Computed values

Sr₄BiTe₂Br (space group I4/mmm, No. 139)
functional: DFT (r2SCAN)
wavenumber of the lowest-lying optical phonon at the Brillouin zone centre (negative if imaginary): 46.88 1/cm

Bi2O2Se (space group I4/mmm), +1.5% shear strain between [001] and [110]
functional: PET-MAD-S 1.6 (machine-learned potential)
wavenumber of the lowest-lying optical phonon at the Brillouin zone centre (negative if imaginary): 40.77 1/cm